How well do first-principles methods describe ThCd2 (P6/mmm)?

Lattice constant c
- calculated, r²SCAN: 3.437 Å
- calculated, GGA-PBEsol: 3.363 Å
- lab: 3.514 Å (AlB2 type)

Lattice constant a
- calculated, GGA-PBEsol: 5.024 Å
- calculated, r²SCAN: 5.062 Å
- lab: 5.005 Å (AlB2 type)